Calculated properties

Crystal	Space group	Method	Volume per atom [Å^3/atom]
hafnium tin sulfide (HfSn2S6)	R-3, No. 148	MACE-MPA-0+D3(BJ) (machine-learned potential)	22.1